Compound	Space group	System	Functional	Remark	Result
(101) surface of α-cristobalite SiO2 with a single-silanol density of 4.9 nm⁻²	-	C atom (in C13H17HfO4; bonded to 3 C and Hf) of the adsorbed product of the step O-Hf(MeCp)2(OMe)* + O3 → O-Hf(MeCp)(OMe)(MeCpO3)* (earlier: Hf(MeCp)2Me(OMe) binds at O-H and loses Me as CH4), adsorbed at a surface density of 0.61 × 10¹⁴ per cm²	HSE06 ΔSCF on r²SCAN+rVV10 geometries	not checked against measurements; the product may have lower forms	core-level C 1s binding-energy shift (relative to C bonded to 3 C and Hf in gaseous Hf(MeCp)2Me(OMe)) 0.59 eV
perovskite SrTiO3 with 1 substitutional Ga_Ti and 1 interstitial H in 8 formula units	-	lowest-energy configuration found, zero stress, space group Pm	r²SCAN+rVV10	not checked against measurements; its symmetry isn't settled	maximum displacement d_max of O from its ideal site 0.33 Å; avg. bond distance for H 0.970 Å; shortest H–ligand distance 0.970 Å; H effective coordination number 1
indium gallium zinc oxide (InGaZnO4)	P2/m	defect pair of a missing indium atom and nitrogen substituting for oxygen, Ga and Zn ordered in rows, charge 0, spin 1, on the In site with 6 O at a mean 2.19 Å and the O site with 1 Ga and 3 In at a mean 2.15 Å, about C1 symmetry, nucleus: In with 5 O at 2.10 to 2.24 Å and 1 N at 2.36 Å, 2.36 Å from the atom with the most spin	HSE06	the isotropic part lacks core polarization	Fermi contact hyperfine parameter a of ¹¹⁵In 151 MHz; ¹¹⁵In dipolar hyperfine coupling T (A∥ = A_iso + 2T) 13.5 MHz
pair of neutral Nb and Sb atoms in vacuum	-	collision treated classically, repulsive wall only, lowest state found, as a function of relative translational energy	scalar-relativistic PBE0	not checked against measurements	momentum-transfer cross section at 100 eV 5.47 Å²; momentum-transfer cross section at 300 eV 3.41 Å²; momentum-transfer cross section at 1000 eV 1.88 Å²; momentum-transfer cross section at 3000 eV 1.02 Å²
CdRh2La2	P4/mbm	r2SCAN lattice parameters and atomic positions	HSE06 + Boltzmann transport with a constant mean free path	the same calculation in r2SCAN missed its lab check	ordinary Hall coefficient R0 at 295 K in a weak field parallel to a (negative for electron-like carriers) -1.91 ×10⁻¹⁰ m³/C; RH (ordinary, B → 0, B ∥ c, T = 295 K, negative if electron-like) -6.38 ×10⁻¹⁰ m³/C; directionally averaged low-field Hall coefficient R0 at T = 295 K -3.40 ×10⁻¹⁰ m³/C
Cl-doped (10-13)[1-210] symmetric tilt GB in hcp Ru	-	1 solute atom per 0.67 nm²	RPBE	the same calculation in r2SCAN missed its lab check	segregation energy at the most stable site, relative to a substitutional site in bulk Ru (negative = favorable segregation) -1.25 eV
reaction Ni(Me-amd)2* + H* → Ni(Me-amd)* + HMe-amd* on Al/Ni-terminated NiAl(110)	-	HMe-amd: N,N'-dimethylacetamidine, Me-amd: N,N'-dimethylacetamidinate	optB88-vdW//rev-vdW-DF2	this method puts whole depositions too far uphill	ΔE_rxn (species adsorbed separately) 0.34 eV
gaseous LuF2⁻	-	anion of: lutetium difluoride	ωB97M-V//ωB97X-D3(BJ)	-	multiplicity of the most stable spin state 1
gaseous Mo(OH)2F2	-	-	r²SCAN-D4//ωB97X-D3(BJ)	the singlet is spin-contaminated, so the true gap may be twice this	spin-state splitting (singlet minus triplet) 41.9 kJ/mol
the reaction CNC(CH3)(O)NC* → CH3C(O)NC* + CN* on Rh(111)	-	-	optB88-vdW//rev-vdW-DF2	the same calculation in rev-vdW-DF2 missed its lab check	activation energy from the adsorbed reactant 0.03 eV
AlI2* → AlI* + I* on Cu(111)	-	-	RPBE//rev-vdW-DF2	this method puts whole depositions too far uphill	ΔE_rxn (species adsorbed separately) -0.13 eV
amorphous In-Ga-Zn oxide (In:Ga:Zn = 2:1:3)	-	O atom (bonded to 3 In and 1 Zn; 3.68 Å from the defect) at an O vacancy holding one H (charge +1; as H on metal; the missing O was bonded to 1 In, 2 Ga and 1 Zn; nearest metals Ga at 1.8 Å, Zn at 2.0 Å, Ga at 2.3 Å, In at 2.6 Å and In at 3.3 Å)	r2SCAN	not checked against measurements; a learned potential made the glass; without the cell's charged background, about 0.2 eV higher per unit of positive charge; with the core hole its sign may differ	initial-state ΔBE(O 1s) vs. the O mean in the defect-free film -0.08 eV; initial-state O 1s core-level binding energy shift relative to the same atom in the defect-free structure 0.05 eV
gas-phase dissociative ionization e⁻ + BH2(iPr) → BH2⁺ + iPr + 2 e⁻	-	-	r²SCAN-D4//ωB97X-D3(BJ)	not checked against measurements	thermochemical threshold at 0 K 12.36 eV
(111) face of Si with one Si–H bond per top-layer atom	-	ordered monolayer of the alkyne C14H26 (Si-H* + R-C≡CH → Si-CH=CHR*, R = dodecyl)	r²SCAN+rVV10 on rev-vdW-DF2 geometries	not checked against measurements; a small difference, which magnifies errors	energy change per molecule added on taking the packing density from 3.13 to 3.91 per nm² (negative if energy is released) -3.5 eV; energy change per molecule added on taking the packing density from 3.91 to 5.21 per nm² (negative if energy is released) -1.2 eV
clean α-Al2O3(0001) slab	-	surface O atom (bonded to 2 Al, and to Si of the adsorbate; 0.2 Å above the adsorbate-free surface's top heavy atom; one of 3 alike) beside reacted SiH2I2 (split into SiH (on O), H (on Al) and 2 × I (on Al)), adsorbed at a surface density of 0.73 × 10¹⁴ per cm²	HSE06 ΔSCF on r²SCAN+rVV10 geometries	its lab check passed, but had no case like this; other products may be lower	O 1s core-electron binding energy (CEBE) from the adsorbate-free substrate's vacuum level on a scale anchored to one measured line 536.46 eV; XPS chemical shift of O 1s from the substrate component 1.23 eV
parallel MoSe2 bilayer whose stacking order changes from AbA BcB to AbA CaC as one layer slides over the other	-	8 GPa out-of-plane compression, bottom-to-top site notation, anions capitalized	rev-vdW-DF2	not checked against measurements	lattice constant a (taken from the isolated layer and kept fixed) 3.294 Å; Δ(V_vac,top − V_vac,bottom) 249.7 mV; out-of-plane 2D switchable polarisation (magnitude of ΔPz/2) 1.105 pC/m; single-layer 2D elastic constant C11 115.6 N/m; single-layer 2D elastic constant C12 25.0 N/m
trimolybdenum silicide (Mo3Si)	Pm-3n	interstitial nitrogen atom	r²SCAN + defect scattering theory	not checked against measurements	dρ_0/dc (c → 0) 15.5 μΩ cm per at.%
gas-phase dissociation tBu-dad → (CH3)3CNCHCNC(CH3)3 + H	-	parent molecule: 1,4-di-tert-butyl-1,4-diazabutadiene	PBE0-D3(BJ)//ωB97X-D3(BJ)	not checked against measurements	ΔE_diss(0 K) 3.80 eV
Cu4CsS3	P4/mmm	r2SCAN lattice parameters and atomic positions	r²SCAN + SOC + Boltzmann transport with a constant mean free path	the same calculation in r2SCAN missed its lab check; so anisotropic that a polycrystal's value can lie far from the mean	1/(e·abs(mean RH)) at 295 K 1.12 ×10²² cm⁻³; Hall mobility per nm of mean free path at 295 K 1.79 cm²/(V s)
TiI2 on the Si-terminated C49-TiSi2(021) surface (a < c < b)	-	-	rev-vdW-DF2	this method missed its lab check	E_f [reference phases: Ti(s), HI(g), H2(g)] -4.17 eV
dissociation of an isolated LuCl3 molecule into LuCl2 and Cl⁻ upon capture of a free electron	-	-	B2GP-PLYP-D3(BJ)//ωB97X-D3(BJ)	not checked against measurements	thermochemical threshold at 0 K 1.62 eV
gas-phase reaction SbCl3(NMe3) → SbCl3 + NMe3	-	-	a collision-limit estimate on ωB97M(2)//PBE0-D3(BJ)	not checked against measurements	log10 of an upper bound on the high-pressure rate constant in s⁻¹ at 200 °C 11.4; log10 of an upper bound on the high-pressure rate constant in s⁻¹ at 300 °C 12.6
rutile TiO2 supercell (8 formula units) with 2 Y and 1 Mo substituting for Ti atoms	-	most stable configuration found, fully relaxed cell, orthorhombic Imm2, parent rutile axes with a ≤ b	PBEsol on r²SCAN+rVV10 geometries	not checked against measurements	mean Y Born charge Z* parallel to a 4.46 e; mean Born charge of yttrium in the b direction 4.46 e; Born effective charge along c averaged over all Y ions 4.86 e; mean O Born charge Z* parallel to a -2.49 e; mean Born charge of oxygen in the b direction -2.49 e; Born effective charge along c averaged over all O ions -2.85 e
freestanding HfO2 membrane with (111) faces and 2 cation layers, derived from the polar oIII polymorph (Pca2_1)	-	P ∥ c, 4 H2O(ads) per face, 45 Å² cell	r²SCAN+rVV10	not checked against measurements; some molecules are loosely bound and turn easily; sensitive to the arrangement of H; the k-mesh can miss a band edge	ionization potential of the positively poled surface 5.66 eV; IE of the P⁻ face 6.05 eV; EA of the positively polarized surface 1.00 eV; E_vac − E_CBM at the negative polar face 1.39 eV; computed E_gap (counting any surface states) 4.66 eV